With DFT-PBE, we obtain for MnTe (P6₃/mmc) (under an applied pressure of 1 GPa) a net magnetic moment μ of 0.0 μ_B/atom.
Calculations on ordered MgS₀.₈₇₅Se₀.₁₂₅ (P3m1) (ε_[11̄00] = -0.5%, uniaxial) with DFT-PBE yield a total energy per atom referenced to zero strain of 0.101 meV atom⁻¹ and a uniaxial stress (tension positive) of -0.269 GPa.